Calculated properties

At the PBEsol+DMFT level, the CaCo2Si2(100) surface (No. 139) (5.8 Å film) shows a largest persistent d-electron local moment in the paramagnet of 0.347 Bohr magnetons, a largest unscreened (instantaneous) d-shell local moment of 1.370 Bohr magnetons and a mass enhancement m*/m of 1.470.
According to PBEsol+DMFT, KFeAlH6 (No. 5) has a largest persistent d-electron local moment in the paramagnet of 0.032 Bohr magnetons and a largest unscreened (instantaneous) d-shell local moment of 1.298 Bohr magnetons.
According to PBEsol+DMFT, the CoGaGe(100) surface (No. 129) (11.8 Å film) has a largest persistent d-electron local moment in the paramagnet of 0.253 Bohr magnetons, a largest unscreened (instantaneous) d-shell local moment of 1.395 Bohr magnetons and a mass enhancement m*/m of 1.358.
According to PBEsol+DMFT, Ni substituting for Fe (next to 6 Al and 2 Ga) in Fe4GaAl3 (Pmmm) (1 in 16) has a largest persistent d-electron local moment in the paramagnet of 0.757 Bohr magnetons and a largest unscreened (instantaneous) d-shell local moment of 1.808 Bohr magnetons.
At the PBEsol+DMFT level, the point defect Mg_{V} in VIr3 (No. 221) (25% Mg) shows a largest persistent d-electron local moment in the paramagnet of 0.122 Bohr magnetons and a largest unscreened (instantaneous) d-shell local moment of 1.814 Bohr magnetons.
According to PBEsol+DMFT, the point defect Li_{Ga} in D019 Fe3Ga (No. 194) (1 in 6) has a largest persistent d-electron local moment in the paramagnet of 1.540 Bohr magnetons and a largest unscreened (instantaneous) d-shell local moment of 2.222 Bohr magnetons.
According to PBEsol+DMFT, HMnCl3 (No. 2) (remark: not the ground state) has a largest persistent d-electron local moment in the paramagnet of 4.869 Bohr magnetons and a largest unscreened (instantaneous) d-shell local moment of 4.882 Bohr magnetons.
At the PBEsol+DMFT level, the point defect Ta_{Cu} in LaCuO3 (No. 167) (1 in 8) shows a largest persistent d-electron local moment in the paramagnet of 0.536 Bohr magnetons and a largest unscreened (instantaneous) d-shell local moment of 1.015 Bohr magnetons.